Calculated properties

[r2SCAN] LaSb5O12 in R-3m, self-trapped hole polaron: self-trapping energy = 0.42 eV, height of the level above the top of the valence band = 1.52 eV, energy cost of the lattice distortion = 1.10 eV, migration barrier = 0.22 eV
[HSE06] SrGaH5 in Pnma, (1 0 0) facet, outermost layer 3 H, subsurface Ga, 2 H, Sr, Sr, 2 H, Ga, H, 2 H and 3 H, from the bulk band edges: ionisation energy = 6.54 eV